First-principles data

Within r2SCAN, Hg3Pb3S4SeTe (Cm, no. 8) is found to have an enthalpy of mixing ΔH_mix from the Cm end members Pb3Hg3SeTe5 and Pb3Hg3SeS5 of 24.84 meV per atom.
Hg3Pb3S3SeTe2 (Cm, no. 8) was studied in MS0 (remark: doubtful: it includes the strain energy of another functional's geometry), where its enthalpy of mixing ΔH_mix from the Cm end members Pb3Hg3SeTe5 and Pb3Hg3SeS5 equals 37.67 meV per atom.